Calculated properties

## Hg3CdSn4(BO3)8 (R-3)
G₀W₀@r²SCAN, before the exciton results
calculated G₀W₀ quasiparticle gap (excitonic effects neglected): 4.47 eV

## chalcopyrite ZnSiP2
G₀W₀@r²SCAN, before the exciton results
calculated G₀W₀ quasiparticle gap (excitonic effects neglected): 2.14 eV

## LiMgCdGaO4 (Pc)
G₀W₀@r²SCAN, before the exciton results
calculated G₀W₀ quasiparticle gap (excitonic effects neglected): 4.58 eV

## HgPdO2 (P21/c)
G₀W₀@r²SCAN, before the exciton results
calculated G₀W₀ quasiparticle gap (excitonic effects neglected): 1.88 eV